First-principles data

gas-phase ion-pair formation e⁻ + AlH2(NMe2) → AlH2⁻ + NMe2⁺ (rearranged) + e⁻; B2GP-PLYP-D3(BJ)//ωB97X-D3(BJ) (remark: not checked against measurements); thermochemical threshold energy at 0 K: 8.89 eV
zinc-blende GaAs in F-43m, As on Ga's site next to B on Ga's site, charge +1, Cs symmetry, local vibrational mode: the highest of 3; HSE06 at r²SCAN's lattice; harmonic wavenumber (64-site cell, one k-point): 543 cm-1
CHCHCCHCH* → CHCHCCHC* + H* step on the (001) face of Al/Cu-terminated η2-CuAl, indexed with b < c < a; RPBE//rev-vdW-DF2 (remark: not checked against measurements); reaction energy (each species adsorbed separately): 1.19 eV
amorphous In-Ga-Zn oxide (In:Ga:Zn = 2:1:3), O atom (bonded to 1 In and 2 Zn; 3.32 Å from the defect) at an O vacancy (charge 0; the missing O was bonded to 1 Ga and 2 Zn; nearest metals Ga at 1.4 Å, Zn at 1.5 Å, Zn at 2.1 Å, Zn at 3.1 Å and In at 3.5 Å); r²SCAN (remark: such values missed their lab check; a learned potential made the glass); quadrupole coupling C_Q of ¹⁷O: 6.09 MHz; field-gradient asymmetry η: 0.43
InGaZnO4 in P2/m, Li on Zn's site, Ga and Zn ordered in rows, charge -1, Cs symmetry; HSE06 at r²SCAN's lattice; mean distance from Li to 4 O neighbours (for the defect's Li): 1.990 Å
Si3H8* dissociation to SiH3SiH2SiH2* + H* over Br-precovered (8.8 nm⁻²), Si-terminated C54-TiSi2(111), 1.36 nm² surface supercell; r²SCAN+rVV10//rev-vdW-DF2 (remark: the same calculation in rev-vdW-DF2 missed its lab check on clean surfaces' barriers; the layer has a lower arrangement that the search missed; the surface itself rearranges; counts from the reactant's rearranged layer; the top may be too high, as its layer is in a higher form than the reactant's; the search may have missed a lower arrangement of the layer; may include a further rebuilding of the surface; the layer is metastable; it binds differently on the clean surface); energy of the transition state less that on the clean surface, both relative to the gas: 2.70 eV
adsorbate-free (111) surface of CoSi2 with Si/Co/Si as its top three atomic layers, I atom (bonded to Ti) of intact adsorbed TiI4, 0.91 nm⁻² coverage; r²SCAN on r²SCAN+rVV10 geometries (remark: partly dissociated, with a bond stretched by over 18%; at best metastable, as a reacted form is lower); Bader charge of I (ground state): -0.49 e; Bader charge of I (with the core hole, counting its charge): 0.03 e; adsorbate's gain of Bader electrons with the core hole (which overstates the charge transfer): 0.76
amorphous ternary oxide containing gallium and zinc in a mole ratio of 1 to 2, O atom (bonded to 2 Ga and 1 Zn; 3.91 Å from the defect) at an O vacancy (charge +2; the missing O was bonded to 3 Zn; nearest metals Zn at 2.1 Å, Zn at 2.7 Å, Zn at 2.7 Å, Ga at 3.2 Å and Zn at 3.3 Å); r²SCAN (remark: not checked against measurements; a learned potential made the glass; includes a lasting rearrangement of the glass; without the cell's charged background, about 0.2 eV higher per unit of positive charge; with the core hole its sign may differ); initial-state O 1s binding-energy shift (relative to its element's mean in the defect-free film): -0.05 eV; initial-state O 1s binding-energy shift (relative to the same atom without the defect): -0.03 eV
Al8Mo3 in C2/m, #12, missing molybdenum atom next to the carbon interstitial (v_Mo–C_i), vacancy on the 4i Mo site, in a hole beside the vacant site, cell with β = 101°; r²SCAN + defect scattering theory (remark: not checked against measurements; only the initial slope, as a whole at.% may add far less; may not be converged with the cell's size); residual resistivity in the dilute limit (averaged over directions): 11200 μΩ cm per at.%; residual resistivity in the dilute limit (along a): 8430 μΩ cm per at.%; residual resistivity in the dilute limit (along b): 16100 μΩ cm per at.%; residual resistivity in the dilute limit (along c): 9340 μΩ cm per at.%
adsorbed CO on the mixed Ru/Si-terminated (110) surface of CsCl-type RuSi with a precoverage of 12.3 O atoms per nm², 0.97 nm² surface supercell; RPBE//rev-vdW-DF2 (remark: the same calculation in rev-vdW-DF2 missed its lab check on clean surfaces; the surface itself rearranges; the layer rearranges into a lower form than its reference; the search may have missed a lower arrangement of the layer; may include a further rebuilding of the surface); adsorption energy (negative if bound): -0.62 eV; change in adsorption energy from the clean surface (positive if weaker): 0.77 eV
uncoated rutile-phase TiO2(110), ordered monolayer of the carboxylic acid C11H5F17O2 (R-COOH → RCOO* + H*, R = 1H,1H,2H,2H-perfluorodecyl, H* on a surface anion), molecular coverage 2.61 nm⁻², 1 per periodic cell; r²SCAN+rVV10 on rev-vdW-DF2 geometries (remark: not checked against measurements; sensitive to the slab's thickness); reaction energy per molecule (from the uncoated surface and the gas, negative if favourable): -2.82 eV
amorphous ternary oxide containing gallium and zinc in a mole ratio of 5 to 1, O atom (neighbours Ga at 1.83 Å (which has 4 O), Ga at 1.85 Å (3 O), Ga at 1.90 Å (5 O); 3.36 Å from the defect) at an O vacancy holding one H (charge 0; as H on metal; the missing O was bonded to 3 Ga; nearest metals Ga at 1.6 Å, Ga at 1.7 Å, Ga at 2.3 Å, Ga at 3.3 Å and Ga at 3.4 Å); HSE06 on r²SCAN geometries (remark: not checked against measurements; a learned potential made the glass; this form is never the stable one in HSE06); isotropic ¹⁷O hyperfine coupling: -61.8 MHz; principal ¹⁷O hyperfine value (smallest in size): -51.0 MHz; principal ¹⁷O hyperfine value (middle in size): -51.5 MHz; principal ¹⁷O hyperfine value (largest in size): -82.7 MHz